Computed values

| Formula | Symmetry | Case | Theory | Result |
|---|---|---|---|---|
| SrCa2Zn2Si2 | R-3m | (11-20) surface, 6.3 Å film | HSE | DOS near E_F (about ±0.2 eV) 0.394 states/eV per atom |
| SrSbAsO6 | P312 | (11-20) slab, film thickness 10.2 Å | HSE | ionization potential 8.3 eV |